Simulation summary

## terbium orthoferrite (space group R3c)
r2SCAN+U results
wavenumber of the lowest optical phonon at the Γ point: 123 cm⁻¹